Calculated properties

orthorhombic tridymite (SiO2) (space group C2221), +1% biaxial strain in the (001) plane, other dimensions held by DD-RSH-CAM => calculated band gap 11.0 eV [observed: unstrained SiO2 (α-quartz, P3121): band gap 8.9 eV]
Cd6Se2TeS3 (space group No. 1) by r²SCAN => mean electron mass 0.12 electron masses
MgBeCu2F8 (space group No. 2) by r²SCAN => energy of formation -2.6 eV per atom
Hf3TiCN3 (space group No. 47) by GGA-PBEsol (remark: without LO-TO splitting) => top optical phonon 649 cm⁻¹
epsilon1-copper germanide, -1.5% axial strain along [001] at fixed cross-section by GGA-PBEsol (remark: without LO-TO splitting) => top optical phonon 250 cm⁻¹
ordered Al0.5Ga0.5P0.5Sb0.5 (space group No. 26) by HSE => volume 24 Å³ per atom
BaFeRhP2 (space group No. 119) by PET-OMat-S (machine-learned potential) => elastic constant C44 36.97 GPa, Poisson's ratio (Hill average) 0.248, longitudinal speed of sound in a polycrystal 4.781 km/s, transverse speed of sound in a polycrystal 2.767 km/s, elastic Debye temperature 341.2 K
ordered Sc2In0.5Al0.5 (space group No. 187), shear strain of +1.5% between the [0001] and [1-100] directions by GGA-PBEsol => lowest optical phonon at the zone centre (negative if imaginary) 77.30 cm⁻¹
δ-tungsten mononitride (space group No. 187) by HSE => lowest optical phonon at the zone centre (negative if imaginary) 488.4 cm⁻¹
YAgSe2 (space group No. 5), lattice parameters set to YAgS2 values by HSE => calculated smallest direct gap 2.814 eV
ordered Mg0.25Cd0.75S0.5Se0.5 (space group No. 160), -1% isotropic strain within the (0001) plane by DSH => calculated smallest direct gap 1.583 eV
Mg2HgO3 (space group No. 131) by r²SCAN => mean electron mass 0.29 electron masses
M'-gadolinium tantalate by r²SCANh => largest spin moment on one atom 6.945 μB
MgB2SeS3 (space group No. 8), +2.25% (100) biaxial strain, out-of-plane dimension fixed by PET-OMat-S+D3(BJ) (machine-learned potential) (remark: without LO-TO splitting) => top optical phonon 746 cm⁻¹
CaFeS2O8 (space group No. 12) by B3LYP (remark: without LO-TO splitting) => top optical phonon 1221 cm⁻¹
Nb2NiAl3 (space group No. 194) by OFR2 => density of states within about 0.4 eV of the Fermi level 0.487 states/eV per atom
TaVPt6 (space group Cmmm), +1.6% biaxial strain in the (001) plane by HSE12s => net moment 0.2 μB per atom
SrLaPd2Sb2 (space group No. 164) by HSE => energy of formation -1.2 eV per atom
Co2NiSi3P6 (space group C2), +2.4% biaxial strain in the (010) plane, other dimensions held by GGA-PBEsol => lowest optical phonon at the zone centre (negative if imaginary) 70.87 cm⁻¹
TaSi4GeC4 (space group No. 8) by HSE => calculated band gap 0.0 eV
ordered K0.5Na0.5NbO3 (space group No. 160) by RPA@r²SCAN => energy of formation -2.7 eV per atom
YAuZnAl2 (space group No. 107), lattice parameters set to YCuZnAl2 values by r²SCAN => resistivity at 300 K 12 μΩ cm
BaCaPd (space group P21/m) by HISS => bulk modulus 18 GPa
ordered Sc0.25Al0.75N (space group No. 156), -3% isotropic strain within the (0001) plane by DFT-LDA => calculated smallest direct gap 2.763 eV